DFT results

When an O atom (of a hydroxyl; neighbours Ga at 1.89 Å (which has 4 O), Zn at 2.00 Å (4 O), In at 2.48 Å (6 O); H at 1.017 Å; 1.02 Å from the defect) at interstitial H (charge +1; as a hydroxyl; nearest metals Zn at 2.4 Å, In at 2.6 Å, Ga at 2.6 Å, In at 2.8 Å and In at 2.9 Å) in amorphous InGaZnO₄ generated with a cooling rate of 270 K/ps is calculated with HSE06 on r2SCAN geometries (remark: such values missed their lab check; a learned potential made the glass), the NQCC C_Q for ¹⁷O is -4.37 MHz and the electric field gradient asymmetry parameter is 0.73.